DFT results

With r²SCAN, we obtain for pyrochlore gadolinium hafnate a volume of 13.3 A^3/atom.

With r²SCAN, we obtain for Ca2TaSi6N11 (P4bm) a volume of 11.4 A^3/atom.

With r²SCAN, we obtain for In4Ag8La (I4/mcm, no. 140) a volume of 21.4 A^3/atom.

With r2SCAN+rVV10, we obtain for Al2SbAs (I-42d) a volume of 25.8 A^3/atom.

Calculations on Pb7Sb2F20 (P21/m, no. 11) with r2SCAN+rVV10 yield a volume of 16.2 A^3/atom.

Calculations on W2IrB2 (Immm) with r²SCAN yield a volume of 11.3 A^3/atom.

With r2SCAN+rVV10, we obtain for NaPrSeS (P4/mmm) a volume of 25.5 A^3/atom.

With r²SCAN, we obtain for In3S2 (C2/m, no. 12) a volume of 28.4 A^3/atom.